DFT results

Ag5Pt2 (I4/mmm, no. 139) was studied in r2SCAN meta-GGA, where its calculated Eg equals 0.00 eV. Within DFT (PBEsol), Ag3TaSSe3 (R3m, no. 160) (-1% biaxial strain in the (11-20) plane) is found to have a me* of 0.46 m0. Mg4CdHgTe6 (P1, no. 1) was studied in MACE-MPA-0 (machine-learned potential), where its bulk modulus B0 equals 33 GPa. Within r2SCAN+rVV10, WVSTe3 (P3m1) (spins alternating (0001) planes) is found to have an average volume per atom of 23.8 Å³/atom. Within PBEsol+SOC, Heusler MnFe2Si is found to have a D(E) averaged from about 0.2 eV below to about 0.2 eV above EF of 1.003 states/eV per atom, a largest local magnetic moment (spin contribution) of 2.428 Bohr magnetons and a magnitude of the largest atomic orbital magnetic moment of 0.014 Bohr magnetons. Within DFT (PBEsol), Pd2FeCo (Imm2, no. 44) is found to have an orbital moment m_orb of the most strongly magnetic element of 0.046 Bohr magnetons. ZrTaS2Te2 (P3m1) (-2.4% uniaxial strain along [1-100]) was studied in r2SCAN+D3(BJ), where its a equals 3.602 Å, its c-axis length equals 12.84 Å, its density equals 6.712 g cm⁻³, its average distance from each atom to its closest neighbor equals 2.614 Å, its shortest bond length from S to its first coordination sphere equals 2.483 Å and its longest center-to-vertex distance in the S coordination polyhedron equals 2.528 Å. HfFe4Zr (F-43m, no. 216) (-1% uniaxial strain along [001]) was studied in PET-OMat-S (machine-learned potential), where its average volume per atom equals 14.2 Å³/atom. Within r2SCAN meta-GGA, MgPbHg2Te4 (I-42m, no. 121) is found to have a calculated lowest direct bandgap of 1.174 eV. Within r2SCAN meta-GGA, Ti3NbRu2 (P4/mmm, no. 123) (on the lattice of Ti3NbCo2) is found to have a bulk modulus B0 of 244 GPa. CdZn4O5 (Immm, no. 71) was studied in r2SCAN meta-GGA, where its calculated Eg equals 0.94 eV. Within MN12-SX, CrRuP (Pnma, no. 62) (+2.4% biaxial strain in the (001) plane) is found to have a calculated Eg of 0.30 eV. AlB4N5 (I-4m2, no. 119) was studied in TASK (remark: doubtful), where its harmonic mean of the directional hole effective masses equals 0.947 m0. Cs2LiRhF6 (Fm-3m, no. 225) was studied in DFT (PBEsol), where its lowest zone-center optical phonon frequency (negative if imaginary) equals -72.19 cm^-1, its mean high-frequency relative permittivity equals 2.768, its orientationally averaged refractive index in the long-wavelength limit equals 1.664 and its refractive index difference ne − no equals 0.000. Within SevenNet-l3i5 (machine-learned potential), Au3AgSn3 (Cm) (+1% biaxial strain in the (100) plane, other dimensions held) is found to have a strain-induced change in total energy of 1.829 meV/atom and an average in-plane normal stress (+ tensile, − compressive) of 1.231 GPa. Within GFN1-xTB (tight binding), CdPb4Se5 (I4/mmm, no. 139) (+1% biaxial strain in the (110) plane) is found to have an average volume per atom of 26.4 Å³/atom.